Computed values

bare Ir(111) slab, surface Ir atom (bonded to 9 Ir, and to N and Zr of the adsorbate; 0.2 Å above the adsorbate-free surface's top heavy atom; one of 2 alike) beside reacted ZrCp(NMe2)3 (split into C9H17N2Zr (on Ir) and C2H6N (on Ir)), at a coverage of 0.98/nm²; PBEsol ΔSCF on r²SCAN+rVV10 geometries (remark: its lab check passed, but had no case like this; other products may be lower); E$_{B}$(Ir 4f7/2) (E$_{F}$ = 0, calibrated to one experimental line): 60.67 eV; Ir 4f7/2 chemical shift referenced to the substrate's own Ir 4f7/2 line: -0.14 eV